DFT results

KBe2AlF8 (space group R-3m) by DFT-r2SCAN -> average K Bader charge 0.94 e, average Be Bader charge 1.79 e, average Al Bader charge 2.66 e, average F Bader charge -0.90 e
RaMg(CO3)2 (space group R-3m) by DFT-r2SCAN -> average Ra Bader charge 1.72 e, average Mg Bader charge 1.79 e, average C Bader charge 2.37 e, average O Bader charge -1.38 e
KNa2TlF6 (space group R3) by DFT-r2SCAN -> average K Bader charge 0.90 e, average Na Bader charge 0.90 e, average Tl Bader charge 1.91 e, average F Bader charge -0.77 e
PtAg4 (space group C2/m) by DFT-r2SCAN -> average Pt Bader charge -0.42 e, average Ag Bader charge 0.11 e
K2ZnPu3O12 (space group P-1) by r2SCAN+U -> average K Bader charge 0.92 e, average Zn Bader charge 1.48 e, average Pu Bader charge 2.77 e, average O Bader charge -0.97 e
BaSr2Ga2Ge2 (space group Immm) by DFT-r2SCAN -> average Ba Bader charge 1.17 e, average Sr Bader charge 1.34 e, average Ga Bader charge -0.47 e, average Ge Bader charge -1.45 e
Zr3PtN (space group Cmcm) by DFT-r2SCAN -> average Zr Bader charge 1.49 e, average Pt Bader charge -2.49 e, average N Bader charge -1.97 e
Mg2In6Sn (space group C2/m) by DFT-r2SCAN -> average Mg Bader charge 1.45 e, average In Bader charge -0.30 e, average Sn Bader charge -1.08 e
NbMnNi6 (space group P4/mmm) by DFT-r2SCAN -> average Nb Bader charge 1.28 e, average Mn Bader charge 0.70 e, average Ni Bader charge -0.33 e
ordered Ta1.5Nb1.5Sn (space group Pmm2) by DFT-r2SCAN -> average Ta Bader charge 0.25 e, average Nb Bader charge 0.37 e, average Sn Bader charge -0.92 e
Zr6Rh5Pd (space group Immm) by DFT-r2SCAN -> average Zr Bader charge 1.57 e, average Rh Bader charge -1.60 e, average Pd Bader charge -1.45 e
CaGa4S7 (space group Pmn21) by DFT-r2SCAN -> average Ca Bader charge 1.59 e, average Ga Bader charge 1.31 e, average S Bader charge -0.98 e